Calculated properties

r2SCAN on HSE06 geometries gives the V_Al defect in alpha-Al₂O₃ (R-3c) (charge -2, spin 1/2, about C1 symmetry, nucleus: O with 3 Al at 1.87 to 1.99 Å, with the most spin) (remark: in a test radical the isotropic part was over 25% off the all-electron value) an isotropic hyperfine interaction with the oxygen-17 nucleus of -91.4 MHz and a ¹⁷O anisotropic hfi parameter (A∥ − a)/2 of -109 MHz.

PBEsol on HSE06 geometries gives B on Si's site next to interstitial H in α-quartz SiO2 (P3221) (charge -1, spin 1/2, about C1 symmetry, nucleus: O with 2 Si at 1.60 to 1.61 Å, 2.38 Å from the atom with the most spin) (remark: this charge is never the stable one) an isotropic hyperfine interaction with the oxygen-17 nucleus of -26.7 MHz, a ¹⁷O anisotropic hfi parameter (A∥ − a)/2 of -3.70 MHz, an e²qQ/h for ¹⁷O of -5.30 MHz and a Voronoi spin population of the atom of 0.023 electrons.